Calculated properties

1. InAlP2 [P-4m2], interstitial K: DFT-r2SCAN (remark: this charge state isn't settled) shortest K–P bond length, q = -1 2.82 Å